* intermetallic TaMo5(11-20) (P-3m1, #164), 4.5 Å thick: PBEsol electronic DOS in a window of about ±0.2 eV centered on the Fermi energy 1.198 states/eV per atom
* intermetallic Ti2TaCo3(001) (Imma, #74), 5.9 Å thick: r2SCAN electronic DOS in a window of about ±0.2 eV centered on the Fermi energy 0.867 states/eV per atom
* intermetallic La6RhSn2(10-10) (P-62m, #189), 14.7 Å thick: PBEsol electronic DOS in a window of about ±0.2 eV centered on the Fermi energy 1.133 states/eV per atom
* palladium germanide Pd3Ge4 (R-3m, #166): vdW-DF3-opt1 electronic DOS in a window of about ±0.2 eV centered on the Fermi energy 0.393 states/eV per atom
* Cu2AsSe2S(010) (Cmc2_1, #36), 3.7 Å thick: HSE12 (remark: doubtful) electronic DOS in a window of about ±0.2 eV centered on the Fermi energy 0.323 states/eV per atom
* intermetallic Nb3Rh7(100) (C2/m, #12), 13.7 Å thick: LDA electronic DOS in a window of about ±0.2 eV centered on the Fermi energy 0.739 states/eV per atom
* scandium bismuth selenide Sc6BiSe3 (P2_1/m, #11), (100) surface, 10.0 Å thick: r2SCAN electronic DOS in a window of about ±0.2 eV centered on the Fermi energy 0.732 states/eV per atom
* intermetallic Mg6IrPd2 (P-3m1, #164): optB86b-vdW electronic DOS in a window of about ±0.2 eV centered on the Fermi energy 0.363 states/eV per atom
* intermetallic Rh3Ga(100) (Pmmn, #59), 4.4 Å thick: rev-vdW-DF2 (remark: doubtful) electronic DOS in a window of about ±0.2 eV centered on the Fermi energy 1.147 states/eV per atom
* Ru3ZnSi2 (P4/mmm), (101) surface, 11.1 Å film: vdW-DF-C09 (remark: doubtful) electronic DOS in a window of about ±0.2 eV centered on the Fermi energy 0.650 states/eV per atom
* Ti5GeSb2 (I4/mcm), (101) surface, 6.9 Å film: r2SCAN electronic DOS in a window of about ±0.2 eV centered on the Fermi energy 1.125 states/eV per atom
* niobium nickel germanide Nb2NiGe2 (C2/m, #12), (001) surface, 8.2 Å thick: r2SCAN electronic DOS in a window of about ±0.2 eV centered on the Fermi energy 0.485 states/eV per atom